First-principles data

PBEsol predicts that Nb on the Ta site (8-fold site) in AlRu4Ta3 (space group R-3m) (1 of 12 replaced) has a DOS within ~0.4 eV of EF of 0.774 states/eV per atom.
HSE06 gives Sc on the Ti site in NiCo3Ti2 (space group R-3m) (1 of 8 replaced) (remark: doubtful: the cells may be in different spin or electronic states, so their differences needn't come from the stated change) a DOS within ~0.4 eV of EF of 0.526 states/eV per atom.
PBEsol predicts that a neutral Zn monovacancy (next to 2 Hf and 10 Zn) in Zn8Hf (space group I4/mmm) (27-atom simulation cell) has a DOS within ~0.4 eV of EF of 0.347 states/eV per atom.
PBEsol gives AlPt2 (space group Fm-3m) a DOS within ~0.4 eV of EF of 0.296 states/eV per atom.
AM05 gives In on the Mg site in ZnPdMgBa (space group R3m) (1 of 8 replaced) a DOS within ~0.4 eV of EF of 0.563 states/eV per atom.
PBEsol predicts that neutral antisite Ta on the Pt sublattice (site 4 of 5) in Pt14NbTa (space group P4/mmm) (32-atom simulation cell) has a DOS within ~0.4 eV of EF of 0.796 states/eV per atom.
PBEsol predicts that In2ZnN (space group Cmcm) has a DOS within ~0.4 eV of EF of 0.241 states/eV per atom.
PBEsol gives a neutral Mg vacancy (next to 1 Au, 6 Mg and 3 Rh) in Mg8Rh2Au (space group P-1) (33-atom cell) a DOS within ~0.4 eV of EF of 0.395 states/eV per atom.
PBEsol predicts that Fe2Si3 (space group P-3m1) has a DOS within ~0.4 eV of EF of 0.623 states/eV per atom.
r2SCAN gives Bi16Pt15AlYb16 (space group I-43m) (remark: doubtful: two programs disagree under PBEsol) a DOS within ~0.4 eV of EF of 5.376 states/eV per atom.
HSE06+D3(BJ) gives Ge substituting for Se (site 1 of 4) in TaSe2 (space group P-6m2) (1 in 24) a DOS within ~0.4 eV of EF of 0.524 states/eV per atom.
optB88-vdW gives AlPdY (space group Pnma) a DOS within ~0.4 eV of EF of 0.529 states/eV per atom.
TASK gives Ca on the Y site in AlGa5Y (space group P4/mmm) (25% Ca-doped) a DOS within ~0.4 eV of EF of 0.314 states/eV per atom.
GFN1-xTB (tight binding) gives WNbS4 (space group Cm) (remark: doubtful: it relaxed to a cell whose proportions differ from the given one's by over 8%) a DOS within ~0.4 eV of EF of 0.501 states/eV per atom.
HSE06 gives 1T-tantalum(IV) sulfide (space group P-3m1) a DOS within ~0.4 eV of EF of 0.395 states/eV per atom.
r2SCAN predicts that a neutral Al monovacancy (site 5 of 6) in Al6Ga2N7P (space group P3m1) (48-atom simulation cell) has a DOS within ~0.4 eV of EF of 0.070 states/eV per atom.
LDA gives Cu2IrCoHf2Sc2 (space group P-4m2) a DOS within ~0.4 eV of EF of 0.736 states/eV per atom.
PBEsol predicts that Cd5STe2Se2 (space group Cm) has a DOS within ~0.4 eV of EF of 0.253 states/eV per atom.
r2SCAN gives SnYSi (space group Fdd2) a DOS within ~0.4 eV of EF of 0.378 states/eV per atom.
AM05 predicts that a neutral Zr vacancy (next to 2 C and 4 N) in Hf6Zr2CN7 (space group Pmmm) (32-atom cell) has a DOS within ~0.4 eV of EF of 0.242 states/eV per atom.
HSE06 predicts that a neutral Te monovacancy (next to 6 In) in In2GeSTe2 (space group P3m1) (24-atom simulation cell) has a DOS within ~0.4 eV of EF of 0.238 states/eV per atom.
r2SCAN predicts that Li on the Rh site in Cr3Si-type RhNb3 (1 of 8 replaced) has a DOS within ~0.4 eV of EF of 0.835 states/eV per atom.
HSE06 predicts that neutral antisite Ga on the Mg sublattice in GaCuLaMg (space group F-43m) (32-atom simulation cell) has a DOS within ~0.4 eV of EF of 0.373 states/eV per atom.
r2SCAN gives Pb on the Al site (site 2 of 3) in Al6Cu6Ti (space group C2/m) (1 of 12 replaced) a DOS within ~0.4 eV of EF of 0.297 states/eV per atom.